Calculated properties

Mn4Be3Ge3O12S (P-43n) / r2SCAN+U shifted to the HSE06 gap / long-wavelength index of refraction: 1.77 / ε_inf: 3.13 / real part of the complex refractive index at 589 nm: 1.80 / constringence: 36 / threshold energy for direct absorption of 1 per micrometer: 4.26 eV / calculated onset–gap separation (E_onset − E_gap): 0.18 eV
MoNaRb2OF5 (Fmm2) / r2SCAN+U shifted to the HSE06 gap / long-wavelength index of refraction: 1.58 / ε_inf: 2.51 / real part of the complex refractive index at 589 nm: 1.60 / long-wavelength birefringence: 0.148 / Δn at 589 nm: 0.167 / threshold energy for direct absorption of 1 per micrometer: 4.20 eV
yttrium sulfide YS2 (C2/m) / r2SCAN shifted to the HSE06 gap / long-wavelength index of refraction: 2.44 / ε_inf: 5.96 / real part of the complex refractive index at 589 nm: 2.58 / long-wavelength birefringence: 0.342 / Δn at 589 nm: 0.416 / constringence: 14
dysprosium tungsten boride DyWB4 (Pbam) / r2SCAN shifted to the HSE06 gap / long-wavelength index of refraction: 5.38 / ε_inf: 28.9 / real part of the complex refractive index at 589 nm: 3.80 / long-wavelength birefringence: 0.466 / Δn at 589 nm: 0.538 / threshold energy for direct absorption of 1 per micrometer: 0.57 eV
SnGaON (Pca21) / r2SCAN+rVV10 shifted to the HSE06 gap / long-wavelength index of refraction: 2.34 / ε_inf: 5.45 / real part of the complex refractive index at 589 nm: 2.49 / long-wavelength birefringence: 0.010 / Δn at 589 nm: 0.005 / threshold energy for direct absorption of 1 per micrometer: 3.27 eV
tungsten oxide WO3 (P21/c) / r2SCAN shifted to the HSE06 gap / long-wavelength index of refraction: 2.29 / ε_inf: 5.22 / real part of the complex refractive index at 589 nm: 2.39 / long-wavelength birefringence: 0.148 / Δn at 589 nm: 0.188 / constringence: 16; vs experimental value: WO3 (phase not stated): refractive index 2.2 (film, at 500 nm, effective index, CVD at 400 C on Si(111), as-deposited, ellipsometry), electronic permittivity 5 (298 K, evaporated film)
Mo2Mn2NaO10H3 (C2/m) / r2SCAN+U shifted to the HSE06 gap / long-wavelength index of refraction: 1.95 / ε_inf: 3.81 / real part of the complex refractive index at 589 nm: 2.02 / long-wavelength birefringence: 0.108 / Δn at 589 nm: 0.124 / constringence: 19
EuOHI (C2/m) / r2SCAN shifted to the HSE06 gap / long-wavelength index of refraction: 1.89 / ε_inf: 3.56 / real part of the complex refractive index at 589 nm: 1.96 / long-wavelength birefringence: 0.017 / Δn at 589 nm: 0.012 / threshold energy for direct absorption of 1 per micrometer: 3.10 eV
iron gallium silicide Fe3Ga2Si3 (P-1) / r2SCAN shifted to the HSE06 gap / long-wavelength index of refraction: 5.05 / ε_inf: 25.5 / real part of the complex refractive index at 589 nm: 4.12 / long-wavelength birefringence: 0.451 / Δn at 589 nm: 0.399 / threshold energy for direct absorption of 1 per micrometer: 0.70 eV
C5H9CuNO5 (P-1) / r2SCAN+rVV10 shifted to the HSE06 gap / long-wavelength index of refraction: 1.61 / ε_inf: 2.59 / real part of the complex refractive index at 589 nm: 1.63 / long-wavelength birefringence: 0.161 / Δn at 589 nm: 0.167 / constringence: 38
thallium cerium telluride TlCeTe2 (R-3m) / r2SCAN+rVV10 shifted to the HSE06 gap / long-wavelength index of refraction: 2.90 / ε_inf: 8.38 / real part of the complex refractive index at 589 nm: 3.31 / long-wavelength birefringence: 0.007 / Δn at 589 nm: 0.059 / threshold energy for direct absorption of 1 per micrometer: 1.85 eV
CoLa2Ba2Te2O12 (R-3) / r2SCAN+U shifted to the HSE06 gap / long-wavelength index of refraction: 2.00 / ε_inf: 4.00 / real part of the complex refractive index at 589 nm: 2.04 / long-wavelength birefringence: 0.047 / Δn at 589 nm: 0.051 / constringence: 37